DFT results

Formula, Symmetry, Theory, Result
AgAuF₂, R3̄m, r²SCAN, imaginary part of the dielectric constant due to interband transitions at 3 eV 3.1; imaginary part of the dielectric constant due to interband transitions at 5 eV 3.6
EuCuOSe, P4/nmm, r²SCAN, n(Eu 5d) per atom summed over filled states 1.2; normalized first moment of the occupied Eu 5d projected density of states about E_F -3.45 eV; n(Eu 4f) per atom summed over filled states 6.4; normalized first moment of the occupied Eu 4f projected density of states about E_F -1.00 eV; n(Cu 3d) per atom summed over filled states 9.7; normalized first moment of the occupied Cu 3d projected density of states about E_F -2.20 eV
Ag₃Zn₈Ga₂, R3̄m, r²SCAN, free-carrier plasma energy without interband screening 6.06 eV; lowest bare plasma energy over all polarisations 5.57 eV; lowest bulk plasmon energy 11.54 eV; plasmonic quality factor −ε_1/ε_2 at 633 nm 0.80; opaque-surface solar absorptance α_sol 22 %; daylight transmittance of a 10 nm film 14 %
Ba2Eu2BiAsO, I4mm, r2SCAN+rVV10, n(Bi 6s) per atom summed over filled states 1.7; normalized first moment of the occupied Bi 6s projected density of states about E_F -10.66 eV; n(Bi 6p) per atom summed over filled states 4.4; normalized first moment of the occupied Bi 6p projected density of states about E_F -2.15 eV; n(As 4s) per atom summed over filled states 1.6; normalized first moment of the occupied As 4s projected density of states about E_F -10.30 eV
Y₃Pd₃Ag₂, P6₃/mcm, r²SCAN, product of resistivity and electron mean free path along the least favourable axis 23.7 ×10⁻¹⁶ Ω m²
KTl2NpBr6, P21/c, r2SCAN+U, formation energy from the elements -1.59 eV per atom
Sc₁₂Ni₅Ga, Immm, r²SCAN, magnetization M 0.00 μB/atom
Ba₂Zn₃In₅, P4̄m2, r²SCAN, average volume per atom 26.7 Å³ per atom
Na2MoReO6, P21/c, r2SCAN+U, magnitude of the Mo spin magnetic moment with spin-orbit coupling 1.27 μ_B
Mg(H2PO4)2·4H2O, P-1, r²SCAN, electronic band gap at the r2SCAN level without SOC 6.37 eV
Sr3B2N4, Immm, r2SCAN+SOC, r2SCAN+SOC band gap 1.83 eV
TlNiAsBr6, P312, r2SCAN+U+rVV10 shifted to the HSE06 gap, refractive index for 589 nm light polarised normal to the c axis 2.40; index of refraction along c at a wavelength of 589 nm 2.39